DFT results

## PtTe2 in P63mc, sheet, 1 layer
r2SCAN+D3(BJ) results
ionisation energy: 4.88 eV

## CrSeI in Pmmn, sheet, 3 layers
HSEsol results
conduction band minimum below the vacuum level: 5.16 eV

## PdGa₄Al in No. 140, neutral Ga-on-Pd antisite defect (Ga(Pd)), 24-atom cell
r²SCAN results
average nearest-neighbor outward relaxation at the defect site: 0.062 Å
largest displacement magnitude among host-lattice atoms: 0.078 Å

## Hf₄Se in No. 122
GGA-PBEsol results
DOS near E_F (about ±0.2 eV): 0.366 states/eV per atom
VRH shear modulus G: 53.51 GPa
Young's modulus (Voigt–Reuss–Hill average): 140.3 GPa
C11: 221.1 GPa
C12: 89.34 GPa
C13: 66.50 GPa